Simulation summary

DFT (LDA) gives Zr2HfGeO8 (I-4) a mixing energy relative to ZrGeO<sub>4</sub> and ZrHfO<sub>4</sub> in the I41/a structure of -10.50 meV per atom.